{"formula": "Zn₂CdMgO₄", "sg": "P3m1", "case": "+2% (112̄0) biaxial strain", "xc": "GGA-PBEsol", "perpendicular strain ε⊥ along the (112̄0) normal [%]": -2.208}
{"formula": "ordered W₀.₅Mo₀.₅N", "sg": "P3̄m1", "case": "+3% (112̄0) biaxial strain", "xc": "r²SCAN", "perpendicular strain ε⊥ along the (112̄0) normal [%]": -2.080}